Calculated properties

* I41/amd TiO2 (anatase) as a freestanding (101) slab 6 cation layers thick, 2×1 cell, bare, doped with 1 Al for Ti and 1 interstitial H per 39 Å² cell, dopants in the second cation layer: LDA on r²SCAN+rVV10 geometries (remark: not checked against measurements) solution energy (taking up corundum and H2O and giving off rutile TiO2) -0.075 eV per Al, doping-induced shift of the dopant-side vacuum level relative to the far-side vacuum level -0.10 eV
* Pca2_1 ZrO2 (100) slab in vacuum (6 cation layers), polar axis c, 1×2 cell, bare, doped with 1 Al for Zr and 1 F for O per 51 Å² cell, dopants in the outermost cation layer: one-shot HSE06 on r²SCAN+rVV10 orbitals and geometries (remark: not checked against measurements; the doped film is only metastable) dopant solution energy per Al atom, referenced to α-Al2O3 and HF consumed and monoclinic ZrO2 and H2O released -1.549 eV per Al
* a free-standing (100) film of 6 cation layers cut from β (C2/m) Ga2O3, indexed on a 12.2 × 3.0 × 5.8 Å cell, 2×1 cell, bare, doped with 1 Al for Ga per 35 Å² cell, dopants in the second cation layer: r²SCAN+rVV10 (remark: not checked against measurements) solution energy (taking up corundum and giving off β-Ga2O3) 0.113 eV per Al, doping-induced shift of the dopant-side vacuum level relative to the far-side vacuum level 0.00 eV
* unsupported 6-cation-layer HfO2 (001) slab cleaved from the monoclinic P21/c phase, 2×1 cell, bare, doped with 2 Al for Hf and 1 O vacancy per 53 Å² cell, dopants in the second cation layer: r²SCAN+rVV10 (remark: not checked against measurements) dopant solution energy with corundum Al2O3 and monoclinic HfO2 as reservoirs 0.853 eV per Al, doping-induced shift of the dopant-side vacuum level relative to the far-side vacuum level 0.59 eV